Calculated properties

Formula  Symmetry  Theory  Result
Al5MnNi2Ti2  P4/mbm, No. 127  r2SCAN meta-GGA  electric field gradient (EFG) Vzz at titanium nuclei -4.27 ×10²¹ V/m²; quadrupole asymmetry parameter for titanium 0.52; absolute value of eQV_zz/h at the titanium nucleus 25.5 MHz; frequency of the uppermost Ti NQR line 5.31 MHz; electric field gradient (EFG) Vzz at manganese nuclei 1.26 ×10²¹ V/m²; quadrupole asymmetry parameter for manganese 0.00
GaMnV3  C2/m, No. 12  r2SCAN meta-GGA  plasma energy 1.01 eV; vF,rms 1.26 ×10⁵ m/s; ρλ 65.3 ×10⁻¹⁶ Ω m²; plasma frequency along the direction where it is lowest 0.75 eV; Drude plasma energy (maximum over directions) 1.22 eV; ρλ product along the best axis 47.0 ×10⁻¹⁶ Ω m²
Fe2K2O5Rb4  C2/m, No. 12  r2SCAN+U  energy above hull (E_hull) 0.0 meV per atom; density ρ 3.65 g/cc
MgPdRhSc  F-43m, No. 216  r2SCAN meta-GGA  ratio of absorption cross-section to particle volume for a small sphere suspended in water at wavelengths of 400 to 700 nm 25 μm²/μm³; ratio of absorption cross-section to particle volume for a small sphere suspended in water at wavelengths of 700 to 1350 nm 5.1 μm²/μm³